First-principles data

Crystal; Symmetry; Case; Functional; Remark; Result
orthorhombic CdHgSSe; Pmm2; -; PBEsol+D3(BJ); -; volume 26.0 Å³ per atom
cubic ordered Rb0.25Li1.75O; P-43m; -; MACE-MPA-0 (machine-learned potential); -; highest zone-centre vibration of the computed cell 566.6 cm⁻¹
RaSrSe2; R-3m; -; GGA-PBEsol; -; "shear modulus (Hill average) 23.62 GPa; Young's modulus (Hill average) 59.39 GPa; elastic constant C11 68.78 GPa; elastic constant C12 22.02 GPa; elastic constant C13 30.01 GPa"
hexagonal Ta3Mo3Ge2Si; P-62m; -; r²SCAN; -; formation energy -0.44 eV per atom
tetragonal CsAgPo; P4/nmm; (001) in-plane biaxial strain of +3%, no out-of-plane cell relaxation; r2SCAN+SOC; -; "energy relative to the unstrained cell 7.491 meV/atom; mean in-plane stress, positive in tension 0.997 GPa"
rhombohedral ordered Ge0.75Si0.25; R-3m; -; GGA-PBEsol; -; calculated smallest direct gap 0.421 eV
rhombohedral ordered CdS0.25Se0.75; R3m; biaxially strained by -2% in the (0001) plane; GGA-PBEsol; -; calculated smallest direct gap 0.471 eV
cubic Mg2C (dimagnesium carbide); Fm-3m; -; r2SCAN+D4; without LO-TO splitting; highest zone-center phonon 420 cm⁻¹